First-principles data

At the GGA-PBEsol level, HfNbV2O8 (Pmmm, No. 47) shows an average distance from Nb to its 6 nearest neighbors of 2.000 angstrom. At the GGA-PBE level, a (101)-oriented surface of RuNiSi4 (P4/mmm, No. 123) (12.7 Å film) shows a work function Φ of 5.0 eV. According to HSE, a (001)-oriented surface of galena (lead sulfide) (Fm-3m, No. 225) (14.9 Å film) has an E_vac − E_CBM of 3.3 eV. In experiments on PbS (Fm-3m), the electron affinity is 4.6 eV (300 K). At the GGA-PBEsol level, Ti8CN3 (Cmmm, No. 65) shows a mean density of states in a window of roughly ±0.4 eV centred on EF of 0.532 states/eV per atom.